First-principles data

ruthenium metal (Ru) (space group Fm-3m), Ti substituting for Ru at an intrinsic stacking fault (ISF) on (111), with respect to the same site in the bulk / RPBE on rescaled r²SCAN geometries (VASP) (remark: not checked against measurements) / E_seg (hexagonal stacking, 1.1 Å from the fault midplane): 0.140 eV / E_seg (cubic stacking, 3.2 Å from the fault midplane): 0.018 eV / E_seg (cubic stacking, 5.4 Å from the fault midplane): -0.062 eV
SiC (space group P63mc), B on Si's site at the stacking fault (4,1) on (0001), 4H polytype, Zhdanov numbers counted towards the Si face, charge -1, relative to its hexagonal site in the bulk on the polar fault's lower-energy side / r²SCAN (VASP) (remark: not checked against measurements; uncertain by about 0.005 eV from the potential step across the fault) / E_site at d = 0.3 Å from the fault center (cation-face side, cubic layer): -0.014 eV / segregation energy E_seg (negative if favorable) in locally cubic stacking, 2.2 Å from the fault center on the anion-face side: 0.048 eV / site energy ΔE in a hexagonal (h) stacking environment, 2.8 Å from the centre of the planar defect towards the cation-terminated face: -0.054 eV / segregation energy E_seg (negative if favorable) in locally cubic stacking, 4.7 Å from the fault center on the anion-face side: 0.106 eV / segregation energy E_seg (negative if favorable) in locally cubic stacking, 9.8 Å from the fault center on the anion-face side: 0.107 eV
indium(III) phosphide (InP) (space group F-43m), H in an interstitial site at the intrinsic (111) stacking fault, net charge +1, measured from its minimum-energy bulk position on whichever side of the polar fault is lower in energy / HSE06 on r²SCAN geometries (VASP) (remark: not checked against measurements; uncertain by about 0.005 eV from the potential step across the fault) / site energy at 1.9 Å from the fault center toward the cation face, next to 1 P: -0.047 eV
germanium (Ge) (space group Fd-3m), Cu in an interstitial site at the coherent twin boundary with (111) twin plane, net charge +1, measured from its minimum-energy position in the bulk / r²SCAN (VASP) (remark: not checked against measurements) / site energy at 0.0 Å from the fault center with 6 Ge neighbors (lower of 2 distinct values): -0.043 eV / highest of 2 different relative site energies adjacent to 6 germanium atoms at a distance of 0.0 Å from the middle of the fault: 0.193 eV / relative energy of the site adjacent to 6 germanium atoms at a distance of 1.6 Å from the middle of the fault: -0.072 eV / relative energy of the site adjacent to 4 germanium atoms at a distance of 2.9 Å from the middle of the fault: 0.028 eV / relative energy of the site adjacent to 6 germanium atoms at a distance of 3.3 Å from the middle of the fault: -0.033 eV / relative energy of the site adjacent to 4 germanium atoms at a distance of 3.6 Å from the middle of the fault: 0.042 eV
GaAs (space group F-43m), Mn on Ga's site at the intrinsic stacking fault on (111), charge -1, relative to its site in the bulk on the polar fault's lower-energy side / PBEsol on rescaled r²SCAN geometries (VASP) (remark: not checked against measurements; uncertain by about 0.005 eV from the potential step across the fault) / site energy ΔE in a hexagonal (h) stacking environment, 0.4 Å from the centre of the planar defect towards the cation-terminated face: -0.014 eV / E_site (hexagonal stacking, 2.9 Å from the fault midplane toward the anion face): -0.020 eV
copper (Cu) (space group Fm-3m), foreign Ag atom on the (100) crystal face, (9 -1 1) vicinal without reconstruction, 11.4 Å wide terraces separated by steps running along [011], Ag–Ag spacing 7.6 Å parallel to the steps, with respect to Ag replacing an outermost-layer Cu atom midway between steps / r²SCAN+rVV10 on rescaled PBEsol geometries (remark: not checked against measurements) / substitutional site energy at a step-edge Cu position: -0.04 eV / substitutional site energy at a surface-layer Cu position at the step bottom: 0.23 eV / site energy as a step-attached adatom (extra Cu atom referenced to the bulk): 0.07 eV / E_site (solute adatom on the terrace, μ_Cu = E_bulk per atom): 0.50 eV
elemental silicon (Si) (space group Fd-3m), Hf substituting for Si at an extrinsic stacking fault (ESF) on (111), defect charge 0, its bulk site taken as zero / HSE06 on r²SCAN geometries (VASP) (remark: not checked against measurements; a lower structure may be missing) / E_seg (cubic stacking, 1.2 Å from the fault midplane): -0.345 eV / E_seg (hexagonal stacking, 2.0 Å from the fault midplane): -0.035 eV
elemental silver (Ag) (space group Fm-3m), Sb replacing Ag at the coherent twin interface with (111) twin plane, with respect to the same site in the bulk / PBEsol on rescaled r²SCAN geometries (VASP) (remark: not checked against measurements) / E_seg (hexagonal stacking, 0.0 Å from the fault midplane): -0.044 eV / E_seg (cubic stacking, 2.4 Å from the fault midplane): -0.033 eV
aluminium (Al) (space group Fm-3m), La substituting for Al at an intrinsic stacking fault (ISF) on (111), with respect to the same site in the bulk / PBEsol on rescaled r²SCAN geometries (VASP) (remark: not checked against measurements) / E_seg (hexagonal stacking, 1.2 Å from the fault midplane): -0.417 eV / E_seg (cubic stacking, 3.5 Å from the fault midplane): -0.200 eV
indium(III) antimonide (InSb) (space group F-43m), Ti substituting for In at an intrinsic stacking fault (ISF) on (111), q = +1, with respect to the same defect in the bulk on the polar fault's low-energy side / r²SCAN (VASP) (remark: not checked against measurements; uncertain by about 0.005 eV from the potential step across the fault) / site energy ΔE in a hexagonal (h) stacking environment, 0.5 Å from the centre of the planar defect towards the cation-terminated face: -0.078 eV / E_site (hexagonal stacking, 3.3 Å from the fault midplane toward the anion face): -0.058 eV / E_site at d = 4.3 Å from the fault center (cation-face side, cubic layer): -0.019 eV / segregation energy E_seg (negative if favorable) in locally cubic stacking, 7.1 Å from the fault center on the anion-face side: 0.010 eV
GaSb (space group F-43m), Ti on Ga's site at the antiphase boundary on (110), charge +1, relative to its site in the bulk / r²SCAN (VASP) (remark: not checked against measurements) / E_site at d = 1.0 Å from the fault center (neighbors: 1 Ga, 3 Sb): 0.406 eV / relative energy of the site adjacent to 4 antimony atoms at a distance of 3.3 Å from the middle of the fault: -0.018 eV / relative energy of the site adjacent to 4 antimony atoms at a distance of 5.4 Å from the middle of the fault: -0.020 eV
gallium(III) phosphide (GaP) (space group F-43m), Sn replacing Ga at the coherent twin interface with (111) twin plane, rotational twin, +1 charge state, energy zero at its bulk site on the lower-energy side of the polar interface / HSE06 on r²SCAN geometries (VASP) (remark: not checked against measurements; uncertain by about 0.005 eV from the potential step across the fault) / E_site (hexagonal stacking, 1.2 Å from the fault midplane toward the anion face): -0.019 eV / E_site at d = 2.0 Å from the fault center (cation-face side, cubic layer): -0.012 eV